One impact of a neutral 25 eV He atom on a-Si₃N₄ with F and NH after structural rearrangement (0° incidence (along the normal), aimed 0.1 Å from the top Si atom, passing an F 0.6 Å above the top at 0.69 Å and an Si 0.8 Å below the top at 0.10 Å, slab temperature 0 K, depths from the uppermost host atom, positive into the slab) was studied in r²SCAN molecular dynamics (remark: one trajectory, not a mean; a learned potential made the glass), where its E_kin,slab(t = 96.2 fs) equals 6.62 eV and its E_kin,slab(t = 217 fs) equals 4.28 eV.

One impact of a neutral 25 eV Kr atom on bare Si(100), with buckled dimers (p(2×2)) (incident along the normal, aimed at a point 0.1 Å from the highest Si atom, on a line that passes 0.10 Å from Si at the top and 1.82 Å from Si 1.4 Å below the top, slab at 0 K, depths below the host's highest atom, negative above it) was studied in r²SCAN molecular dynamics (remark: one trajectory, not a mean), where its E_kin,slab(t = 610.3 fs) equals 5.07 eV.